Computed values

[PBEsol] Na3In2CoO6 (C2/m), (010) surface, 9.4 Å film: surface energy = 1.3 J/m2
[PBEsol] Ge₂SiC (P3m1), (11-20)-oriented surface, thickness t = 8.7 Å: surface energy = 0.4 J/m2
[SCAN] B27-titanium monoboride, (0 0 1)-oriented surface, thickness t = 9.1 Å (remark: doubtful: it includes the strain energy of another functional's geometry): surface energy = 3.3 J/m2
[SevenNet-0 (machine-learned potential)] anatase-type SnO2 (I41/amd), (001) surface, 10.4 Å film: surface energy = 1.3 J/m2
[LDA] InAlSb2 (R3m), (11-20) surface, 8.9 Å film: surface energy = 0.6 J/m2
[AM05] Pd (Fm-3m), (110) surface, 4.2 Å film (remark: doubtful: it includes the strain energy of another functional's geometry): surface energy = 1.9 J/m2 [lab value: Pd (fcc, Fm-3m): mean surface energy 2.1 J/m²]
[PET-OMat-S+D3(BJ) (machine-learned potential)] AlGa₂In₂P₅ (R3m), (11-20)-oriented surface, thickness t = 6.0 Å: surface energy = 0.9 J/m2
[PBE] Al₂NiCo (P4/mmm), (1 1 0)-oriented surface, thickness t = 8.2 Å: surface energy = 1.8 J/m2
[PBEsol] ordered Ta₀.₅Nb₀.₅P (Pc), (0 1 0)-oriented surface, thickness t = 14.1 Å: surface energy = 2.6 J/m2
[PBE] ordered Ge₀.₅Si₀.₅O₂ (P2₁2₁2), (0 1 0)-oriented surface, thickness t = 4.7 Å (remark: doubtful): surface energy = 0.5 J/m2
[PBEsol] rutile germanium dioxide (P4₂/mnm), (0 0 1)-oriented surface, thickness t = 4.3 Å: surface energy = 2.5 J/m2
[PBE+D3(BJ)] Ga₄CdAs₄Se (R3m), (11-20)-oriented surface, thickness t = 8.2 Å (remark: doubtful: it includes the strain energy of another functional's geometry): surface energy = 0.7 J/m2
[LDA (VWN)] Cu (Fm-3m), (110) surface, 5.0 Å film (remark: doubtful: it includes the strain energy of another functional's geometry): surface energy = 2.1 J/m2 [lab value: Cu (Fm-3m): mean surface energy 1.67 J/m²]
[PBEsol+D3] B1 gallium nitride, (0 0 1)-oriented surface, thickness t = 6.3 Å (remark: doubtful: it includes the strain energy of another functional's geometry): surface energy = 1.4 J/m2
[RPBE] SnCuAg₂ (P2₁/m), (0 1 0)-oriented surface, thickness t = 6.9 Å (remark: doubtful: it includes the strain energy of another functional's geometry): surface energy = 0.5 J/m2
[PBEsol] FeNi (C2), (1 0 0)-oriented surface, thickness t = 8.1 Å: surface energy = 2.4 J/m2